Calculated properties

Cu2O3 in Cmmm was studied in PBEsol+DMFT, where its largest lasting moment of a d shell in the paramagnet equals 0.353 μB and its largest instantaneous moment of a d shell equals 1.025 μB. Within PBEsol+DMFT, Gd substituting for Sr in infinite-layer SrCuO2 in P4/mmm (1 in 8) is found to have a largest lasting moment of a d shell in the paramagnet of 0.101 μB and a largest instantaneous moment of a d shell of 0.693 μB. Within PBEsol+DMFT, LaRu2Sb2 in I4/mmm is found to have a largest lasting moment of a d shell in the paramagnet of 0.076 μB, a largest instantaneous moment of a d shell of 1.442 μB and a mass enhancement of the quasiparticles of 1.105. La2ZrRuAs2O2 in P-4m2 was studied in PBEsol+DMFT, where its largest lasting moment of a d shell in the paramagnet equals 0.205 μB, its largest instantaneous moment of a d shell equals 1.538 μB and its mass enhancement of the quasiparticles equals 1.179. Within PBEsol+DMFT, rhombohedral V₂ZnN in R-3m, #166 is found to have a largest lasting moment of a d shell in the paramagnet of 0.228 μB and a largest instantaneous moment of a d shell of 1.867 μB. Within PBEsol+DMFT, orthorhombic ordered FeIn₀.₁₂₅Ga₀.₁₂₅Al₀.₇₅ in Fmmm, #69 is found to have a largest lasting moment of a d shell in the paramagnet of 0.767 μB, a largest instantaneous moment of a d shell of 1.816 μB and a mass enhancement of the quasiparticles of 1.845. Within PBEsol+DMFT, orthorhombic Fe₂BiSbO₈ in Immm, #71 (remark: not the ground state) is found to have a largest lasting moment of a d shell in the paramagnet of 4.695 μB and a largest instantaneous moment of a d shell of 4.725 μB. Within PBEsol+DMFT, Cd incorporated on the Nb sublattice (Cd_Nb) (7-fold site) in monoclinic Nb₃B₄ in C2/m, #12 (1 in every 15 substituted) is found to have a largest lasting moment of a d shell in the paramagnet of 0.069 μB and a largest instantaneous moment of a d shell of 1.688 μB. orthorhombic K₂CoS₂ in Ibam, #72 was studied in PBEsol+DMFT (remark: not the ground state), where its largest lasting moment of a d shell in the paramagnet equals 2.823 μB and its largest instantaneous moment of a d shell equals 2.860 μB. A neutral Pd vacancy (V_Pd) (site 1 of 3) in orthorhombic Fe₂Pd₅Au in Pbam, #55 (periodic cell with 32 atoms) was studied in PBEsol+DMFT, where its largest lasting moment of a d shell in the paramagnet equals 3.021 μB and its largest instantaneous moment of a d shell equals 3.117 μB. Within PBEsol+DMFT, the (110) surface plane of tetragonal Sc₃Ru₂Al in P4/mmm, #123 (t_film = 4.6 Å) is found to have a largest lasting moment of a d shell in the paramagnet of 0.068 μB, a largest instantaneous moment of a d shell of 1.456 μB and a mass enhancement of the quasiparticles of 1.071. Within PBEsol+DMFT, the (001) surface plane of cubic YTiF₆ in Fm-3m, #225 (t_film = 4.1 Å) is found to have a largest lasting moment of a d shell in the paramagnet of 0.988 μB and a largest instantaneous moment of a d shell of 1.233 μB. Within PBEsol+DMFT, Co incorporated on the Ru sublattice (Co_Ru) in tetragonal Ca₂RuNiGe₂ in P-4m2, #115 (1 in every 4 substituted) is found to have a largest lasting moment of a d shell in the paramagnet of 0.644 μB and a largest instantaneous moment of a d shell of 1.471 μB. Cu incorporated on the Ni sublattice (Cu_Ni) in tetragonal Pt₅NiP in P4/mmm, #123 (1 in every 4 substituted) was studied in PBEsol+DMFT, where its largest lasting moment of a d shell in the paramagnet equals 0.561 μB and its largest instantaneous moment of a d shell equals 1.068 μB. Within PBEsol+DMFT, the (0001) surface plane of hexagonal CrRh₂ in P6₃/mmc, #194 (t_film = 12.7 Å) is found to have a largest lasting moment of a d shell in the paramagnet of 0.299 μB, a largest instantaneous moment of a d shell of 2.066 μB and a mass enhancement of the quasiparticles of 1.271. hexagonal LaIr₃Ni₂ in P6/mmm, #191 was studied in PBEsol+DMFT, where its largest lasting moment of a d shell in the paramagnet equals 0.086 μB and its largest instantaneous moment of a d shell equals 1.056 μB. monoclinic CoZnO₂ in Pc, #7 was studied in PBEsol+DMFT, where its largest lasting moment of a d shell in the paramagnet equals 2.846 μB and its largest instantaneous moment of a d shell equals 2.873 μB. Ti substituting for V in MnBiVO5 in P1 (1 in 4) was studied in PBEsol+DMFT, where its largest lasting moment of a d shell in the paramagnet equals 4.821 μB and its largest instantaneous moment of a d shell equals 4.839 μB. The (010) surface of MnFe3Co in Imm2 (3.5 Å film) was studied in PBEsol+DMFT, where its largest lasting moment of a d shell in the paramagnet equals 3.477 μB and its largest instantaneous moment of a d shell equals 3.639 μB. Rb2TlFeO4 in I-4 was studied in PBEsol+DMFT (remark: not the ground state), where its largest lasting moment of a d shell in the paramagnet equals 4.609 μB and its largest instantaneous moment of a d shell equals 4.647 μB. Within PBEsol+DMFT, Pd incorporated on the Pt sublattice (Pd_Pt) in tetragonal Ir₂Pt in I4/mmm, #139 (1 in every 9 substituted) is found to have a largest lasting moment of a d shell in the paramagnet of 0.069 μB and a largest instantaneous moment of a d shell of 0.819 μB. Within PBEsol+DMFT, a thin film exposing the (010) face of MnB₄ (manganese tetraboride) (approximately 11 Å thick, with Al on the outermost B sites) is found to have a largest lasting moment of a d shell in the paramagnet of 0.395 μB, a largest instantaneous moment of a d shell of 1.847 μB and a mass enhancement of the quasiparticles of 1.409. Within PBEsol+DMFT, a Pd substitutional (Pd_Cr) in cubic Cr (chromium metal) in Im-3m, #229 (1 in every 32 substituted) is found to have a largest lasting moment of a d shell in the paramagnet of 0.181 μB and a largest instantaneous moment of a d shell of 1.966 μB. Within PBEsol+DMFT, Hf3Ti2NbCoSb2 in Amm2 is found to have a largest lasting moment of a d shell in the paramagnet of 0.227 μB, a largest instantaneous moment of a d shell of 1.770 μB and a mass enhancement of the quasiparticles of 1.182.